## α-cristobalite SiO2(101) with 4.9 single silanols per nm², band of the antisymmetric C-H stretch of CH3 bonded to N (the lower in wavenumber of 2 such; 6 modes per cell) at the reacting site after the step O-H* + HfCp(NMe2)3 → O-Hf(NMe2)3* + CpH, 1.6 nm² cell
r²SCAN+rVV10 results
remark: not checked against measurements; the product may have lower forms
infrared intensity (per cell, field normal to the surface): 85 km/mol

## Co(0001), with a full layer of H in fcc hollows, band of the up-and-down vibration of H bonded to three Co (mixed with the in-plane vibration of H bonded to three Co; 16 modes per cell), 0.8 nm² cell
r²SCAN+rVV10 results
remark: not checked against measurements
infrared intensity (per cell, field normal to the surface): 5.3 km/mol

## clean Mo(110), band of the torsion of CH3 bonded to three Mo (one mode per cell) at the reacting site after the step GaMe3 → GaMe2* + Me*, slab model with a cell area of 1.1 nm²
rev-vdW-DF2 results
remark: not checked against measurements; the product may have lower forms
infrared intensity (per cell, field normal to the surface): 0.0 km/mol

## clean Ir(111), band of the antisymmetric Si-F stretch of F bonded to Si (the higher in wavenumber of 2 such; one mode per cell) at the reacting site before the step F* + SiF3* → SiF4 (earlier: SiF4 dissociates at its bond to F), slab model with a cell area of 1.0 nm²
rev-vdW-DF2 results
remark: not checked against measurements
infrared intensity (per cell, field normal to the surface): 0.0 km/mol